DFT results

At the PBEsol level, NbRu5Al4 in P4/mmm, no. 123 shows a calculated band gap of 0.0 eV. At the HSE06 level, the (001) surface of Zr8Cu in I4/mmm (8.4 Å film) shows a calculated band gap of 0.0 eV. At the HSE06 level, a (11-20)-oriented CaScB4 surface in P6/mmm, no. 191 (t_film = 9.5 Å) shows a calculated band gap of 0.0 eV. According to HISS, a (001)-oriented WMo6 surface in I4/mmm, no. 139 (t_film = 11.0 Å) has a calculated band gap of 0.0 eV. At the LDA level, a (110)-oriented MnCoPtGa surface in F-43m, no. 216 (t_film = 4.2 Å) shows a calculated band gap of 0.0 eV. According to HSE06, Sr2PdAuIn4 in Amm2 has a calculated band gap of 0.0 eV. According to HSE06, a (010)-oriented Sr2ZnNAs surface in P2_1/m, no. 11 (t_film = 6.0 Å) has a calculated band gap of 1.3 eV. At the LDA level, a 2D slab of CoPt3Se8 in R-3m, no. 166 (2-layer slab) shows a calculated band gap of 0.0 eV. At the HSE06 level, the (100) surface of Mg6AgAl in I4/mmm (4.5 Å film) shows a calculated band gap of 0.0 eV. According to r2SCAN, a (101)-oriented CoCuSn4 surface in P4/mmm, no. 123 (t_film = 14.4 Å) has a calculated band gap of 0.0 eV. At the HSE06 level, a (010)-oriented IrCo2Cu2Al5 surface in C2/m, no. 12 (t_film = 4.0 Å) shows a calculated band gap of 0.0 eV. According to HSE06, NbCo in Pmma, no. 51 has a calculated band gap of 0.0 eV. At the vdW-DF3-opt1 level, a (10-11)-oriented W7Ni6 surface in R-3m, no. 166 (t_film = 4.1 Å) shows a calculated band gap of 0.0 eV. At the HSE06 level, a (11-20)-oriented cadmium monoxide surface in P6_3/mmc, no. 194 (t_film = 9.6 Å) shows a calculated band gap of 1.4 eV. Experiment gives bulk CdO (Fm-3m) an optical gap of 2.2 eV. At the HSE06 level, CaZrP2O8 in C2/m, no. 12 shows a calculated band gap of 5.7 eV. At the HSE06 level, the (100) surface of NaPdTl2F6 in I4/mmm (8.9 Å film) shows a calculated band gap of 0.0 eV.